Calculated properties

We ran PBE on the (11-20) surface plane of FeCoSi4 (R-3m, No. 166) (7.6 Å film) (remark: doubtful) and found that its average distance from each atom to its closest neighbor is 2.313 Å, its extent of the slab's atomic coordinates along the surface normal is 5.954 Å and its shortest interatomic distance is 2.287 Å. When the (010) surface of TiSnO4 (Cmmm) (13.3 Å film) is calculated with PBEsol, the average distance from each atom to its closest neighbor is 1.961 Å, the extent of the slab's atomic coordinates along the surface normal is 12.54 Å and the shortest interatomic distance is 1.847 Å. When the (11-20) surface of Tl2TiF6 (P-3m1) (11.8 Å film) is calculated with PBEsol, the average distance from each atom to its closest neighbor is 2.072 Å, the extent of the slab's atomic coordinates along the surface normal is 11.24 Å and the shortest interatomic distance is 1.818 Å. We ran PBEsol on the (11-20) surface plane of ordered PbS0.2Se0.4Te0.4 (R3m, No. 160) (8.8 Å film) and found that its average distance from each atom to its closest neighbor is 2.857 Å, its extent of the slab's atomic coordinates along the surface normal is 6.995 Å and its shortest interatomic distance is 2.734 Å. We ran PBEsol on the (110) surface of Cu (Fm-3m) (5.0 Å film) and found that its average distance from each atom to its closest neighbor is 2.448 Å, its extent of the slab's atomic coordinates along the surface normal is 3.585 Å and its shortest interatomic distance is 2.448 Å. We ran PBE on the (001) surface plane of Ni3Ga2Sb2 (C2/m, No. 12) (10.3 Å film) and found that its average distance from each atom to its closest neighbor is 2.429 Å, its extent of the slab's atomic coordinates along the surface normal is 7.685 Å and its shortest interatomic distance is 2.362 Å. When the (11-20) surface plane of Lu2PBi (R-3m, No. 166) (4.0 Å film) is calculated with PBEsol, the average distance from each atom to its closest neighbor is 2.692 Å, the extent of the slab's atomic coordinates along the surface normal is 3.150 Å and the shortest interatomic distance is 2.590 Å. When the (100) surface plane of TiVO4 (I-4m2, No. 119) (7.5 Å film) is calculated with PBE, the average distance from each atom to its closest neighbor is 1.838 Å, the extent of the slab's atomic coordinates along the surface normal is 6.116 Å and the shortest interatomic distance is 1.743 Å. When the (11-20) surface plane of Si2CGe (R3m, No. 160) (3.4 Å film) is calculated with PBE, the average distance from each atom to its closest neighbor is 1.938 Å, the extent of the slab's atomic coordinates along the surface normal is 2.942 Å and the shortest interatomic distance is 1.777 Å. When a freestanding sheet of Sn3Te4Se2 is calculated with PBE, the average distance from each atom to its closest neighbor is 2.849 Å, the z_max − z_min of the atomic positions is 3.579 Å, the length of lattice vector a is 7.019 Å, the unit cell dimension b is 12.17 Å, the average distance from Te to its 3 nearest neighbors is 2.966 Å and the average distance from Se to its 3 nearest neighbors is 2.770 Å. When a (100) film of PdSi (about 11 Å thick, with Ge for the outermost Si) is calculated with PBE, the average distance from each atom to its closest neighbor is 2.467 Å, the z_max − z_min of the atomic positions is 10.64 Å and the nearest-neighbour distance from a substitution site to the rest of the slab is 2.571 Å. We ran PBE on the (11-20) surface plane of ordered Mg0.2Hg0.8S (R3m, No. 160) (8.4 Å film) and found that its average distance from each atom to its closest neighbor is 2.483 Å, its extent of the slab's atomic coordinates along the surface normal is 6.822 Å and its shortest interatomic distance is 2.407 Å.